Calculated properties

triclinic C$_{9}$H$_{12}$Cl$_{2}$CuN$_{4}$ in P-1, no. 2 by r2SCAN+rVV10 → average Bader volume per Cu atom 13.1 Å^3, average Bader volume per C atom 9.6 Å^3, average Bader volume per N atom 11.3 Å^3, average Bader volume per H atom 6.0 Å^3, average Bader volume per Cl atom 31.9 Å^3
monoclinic BaAgB$_{3}$S$_{6}$ in Cc, no. 9 by r2SCAN → average Bader volume per Ag atom 23.2 Å^3, average Bader volume per Ba atom 27.3 Å^3, average Bader volume per B atom 4.5 Å^3, average Bader volume per S atom 31.1 Å^3
orthorhombic Cr$_{2}$TiO$_{5}$ in Cmcm, no. 63 by r2SCAN+U → average Bader volume per Cr atom 7.8 Å^3, average Bader volume per Ti atom 7.2 Å^3, average Bader volume per O atom 13.1 Å^3
Ta4InSnC2 in P-6m2 by r2SCAN → average Bader volume per Ta atom 14.2 Å^3, average Bader volume per In atom 22.4 Å^3, average Bader volume per Sn atom 22.8 Å^3, average Bader volume per C atom 11.3 Å^3
tetragonal Rh$_{2}$HfAl in I4/mmm, no. 139 by r2SCAN → average Bader volume per Rh atom 20.7 Å^3, average Bader volume per Hf atom 12.1 Å^3, average Bader volume per Al atom 7.8 Å^3
tetragonal Ir$_{4}$Zn$_{2}$SnGe in P4/mmm, no. 123 by r2SCAN → average Bader volume per Ir atom 17.9 Å^3, average Bader volume per Zn atom 9.8 Å^3, average Bader volume per Sn atom 13.8 Å^3, average Bader volume per Ge atom 11.0 Å^3
tetragonal NpOCl$_{4}$ in I4/m, no. 87 by r2SCAN+rVV10 → average Bader volume per Np atom 15.4 Å^3, average Bader volume per O atom 15.1 Å^3, average Bader volume per Cl atom 31.2 Å^3
tetragonal Sc$_{2}$AuSi$_{2}$ in P4/mbm, no. 127 by r2SCAN → average Bader volume per Sc atom 11.3 Å^3, average Bader volume per Au atom 25.8 Å^3, average Bader volume per Si atom 19.4 Å^3
triclinic C$_{18}$H$_{20}$N$_{2}$NiO$_{4}$ in P-1, no. 2 by r2SCAN+rVV10 → average Bader volume per N atom 11.0 Å^3, average Bader volume per H atom 5.9 Å^3, average Bader volume per Ni atom 11.4 Å^3, average Bader volume per C atom 9.5 Å^3, average Bader volume per O atom 14.3 Å^3
MgIn2Al in I-4m2 by r2SCAN → average Bader volume per Mg atom 7.3 Å^3, average Bader volume per In atom 28.5 Å^3, average Bader volume per Al atom 23.4 Å^3
Ti5PdPt2 in P-4m2 by r2SCAN → average Bader volume per Ti atom 11.0 Å^3, average Bader volume per Pd atom 19.9 Å^3, average Bader volume per Pt atom 25.1 Å^3
tetragonal USnO in P4/nmm, no. 129 by r2SCAN → average Bader volume per U atom 20.8 Å^3, average Bader volume per Sn atom 30.0 Å^3, average Bader volume per O atom 12.2 Å^3
Na2LiAs2 in C2/m by r2SCAN → average Bader volume per Na atom 10.1 Å^3, average Bader volume per Li atom 3.8 Å^3, average Bader volume per As atom 41.8 Å^3
triclinic Sr(OH)I·4H$_{2}$O in P-1, no. 2 by r2SCAN+rVV10 → average Bader volume per Sr atom 16.7 Å^3, average Bader volume per O atom 16.5 Å^3, average Bader volume per H atom 2.2 Å^3, average Bader volume per I atom 51.6 Å^3
monoclinic Ca$_{3}$Ag(CO$_{3}$)$_{4}$ in C2, no. 5 by r2SCAN → average Bader volume per Ag atom 18.6 Å^3, average Bader volume per Ca atom 12.1 Å^3, average Bader volume per C atom 3.2 Å^3, average Bader volume per O atom 15.4 Å^3
monoclinic La$_{4}$AlTe$_{3}$ in P2/c, no. 13 by r2SCAN+rVV10 → average Bader volume per La atom 25.5 Å^3, average Bader volume per Al atom 39.8 Å^3, average Bader volume per Te atom 42.9 Å^3
trigonal TiCrGeC in P-3m1, no. 164 by r2SCAN → average Bader volume per Ti atom 9.2 Å^3, average Bader volume per Cr atom 9.5 Å^3, average Bader volume per Ge atom 20.4 Å^3, average Bader volume per C atom 11.8 Å^3
tetragonal Sr$_{5}$Rh$_{2}$Bi in I4/mcm, no. 140 by r2SCAN → average Bader volume per Sr atom 23.8 Å^3, average Bader volume per Rh atom 39.1 Å^3, average Bader volume per Bi atom 62.9 Å^3
orthorhombic strontium metasilicate in Pna2$_{1}$, no. 33 by r2SCAN → average Bader volume per Sr atom 18.7 Å^3, average Bader volume per Si atom 2.8 Å^3, average Bader volume per O atom 19.3 Å^3
monoclinic K$_{2}$CrSnBr$_{6}$ in P2$_{1}$/c, no. 14 by r2SCAN+U+rVV10 → average Bader volume per K atom 21.4 Å^3, average Bader volume per Cr atom 12.5 Å^3, average Bader volume per Sn atom 23.1 Å^3, average Bader volume per Br atom 38.3 Å^3
tetragonal Cr$_{3}$GeN in P-4m2, no. 115 by r2SCAN → average Bader volume per Cr atom 10.9 Å^3, average Bader volume per Ge atom 20.7 Å^3, average Bader volume per N atom 9.9 Å^3
orthorhombic CsErSiS$_{4}$ in P2$_{1}$2$_{1}$2$_{1}$, no. 19 by r2SCAN+rVV10 → average Bader volume per Cs atom 37.9 Å^3, average Bader volume per Er atom 15.0 Å^3, average Bader volume per Si atom 5.3 Å^3, average Bader volume per S atom 31.0 Å^3
monoclinic YCuZn$_{11}$ in C2/m, no. 12 by r2SCAN → average Bader volume per Y atom 15.9 Å^3, average Bader volume per Cu atom 13.7 Å^3, average Bader volume per Zn atom 14.9 Å^3
orthorhombic BaSnS$_{2}$ in Pnma, no. 62 by r2SCAN+rVV10 → average Bader volume per Ba atom 26.6 Å^3, average Bader volume per Sn atom 30.2 Å^3, average Bader volume per S atom 31.3 Å^3
tetragonal HfNi$_{5}$Ge in P4/mmm, no. 123 by r2SCAN → average Bader volume per Hf atom 12.0 Å^3, average Bader volume per Ni atom 12.8 Å^3, average Bader volume per Ge atom 13.8 Å^3
monoclinic La$_{4}$Pt$_{3}$Au$_{5}$ in Pm, no. 6 by r2SCAN → average Bader volume per La atom 20.7 Å^3, average Bader volume per Pt atom 24.6 Å^3, average Bader volume per Au atom 23.8 Å^3
tetragonal Ca$_{2}$Ni$_{3}$IrGa$_{4}$ in P-4m2, no. 115 by r2SCAN → average Bader volume per Ca atom 13.2 Å^3, average Bader volume per Ni atom 17.0 Å^3, average Bader volume per Ir atom 23.7 Å^3, average Bader volume per Ga atom 16.6 Å^3
tetragonal Hf$_{5}$AlPb$_{2}$ in I4/mcm, no. 140 by r2SCAN → average Bader volume per Hf atom 18.5 Å^3, average Bader volume per Al atom 21.0 Å^3, average Bader volume per Pb atom 29.4 Å^3
triclinic NH$_{4}$SmHP$_{3}$O$_{10}$ in P-1, no. 2 by r2SCAN+rVV10 → average Bader volume per N atom 14.9 Å^3, average Bader volume per H atom 2.4 Å^3, average Bader volume per Sm atom 14.6 Å^3, average Bader volume per P atom 2.8 Å^3, average Bader volume per O atom 15.8 Å^3
orthorhombic Ni$_{4}$Rh$_{3}$Ir$_{4}$ in Immm, no. 71 by r2SCAN → average Bader volume per Ni atom 10.0 Å^3, average Bader volume per Rh atom 13.7 Å^3, average Bader volume per Ir atom 15.0 Å^3
trigonal KMgCoH$_{6}$ in P312, no. 149 by r2SCAN → average Bader volume per K atom 22.3 Å^3, average Bader volume per Mg atom 6.0 Å^3, average Bader volume per Co atom 12.2 Å^3, average Bader volume per H atom 10.3 Å^3
Ca3TeO6 in R-3 by r2SCAN → average Bader volume per Ca atom 12.1 Å^3, average Bader volume per Te atom 8.3 Å^3, average Bader volume per O atom 14.7 Å^3